DFT results

Formula, System, Theory, Remark, Result
a free-standing (111) film of 3 cation layers cut from non-polar orthorhombic (Pbcn) Hf0.5Zr0.5O2, "indexed on a 4.9 × 5.7 × 5.2 Å cell, Hf and Zr in alternate planes, bare", r²SCAN+rVV10, not checked against measurements; it may have no barrier to the lower form; only metastable, mean bond length of O bound to 2 cations (at the face with the higher vacuum level) 1.98 Å; mean Bader charge of O bound to 2 cations (at the face with the higher vacuum level) -1.26 e; mean bond length of O bound to 3 cations (at the face with the higher vacuum level) 2.13 Å; mean Bader charge of O bound to 3 cations (at the face with the higher vacuum level) -1.36 e
free-standing (111) slab of nonpolar orthorhombic (Pbcn) HfO2 with 2 cation layers, "indices based on a 4.9 × 5.7 × 5.2 Å unit cell, bare surfaces", r²SCAN+rVV10, not checked against measurements, mean bond length of O bound to 2 cations (at the surface) 1.97 Å; mean Bader charge of O bound to 2 cations (at the surface) -1.26 e; mean bond length of O bound to 3 cations (at the surface) 2.12 Å; mean Bader charge of O bound to 3 cations (at the surface) -1.34 e
"slab model of the monoclinic ZrO2 (010) surface (P21/c, free-standing, 2 cation layers)", pristine surface, r²SCAN+rVV10, not checked against measurements; it may have no barrier to the lower form; only metastable, mean bond length of O bound to 2 cations (at the face with the lower vacuum level) 1.98 Å; mean Bader charge of O bound to 2 cations (at the face with the lower vacuum level) -1.21 e; mean bond length of O bound to 3 cations (at the face with the lower vacuum level) 2.15 Å; mean Bader charge of O bound to 3 cations (at the face with the lower vacuum level) -1.36 e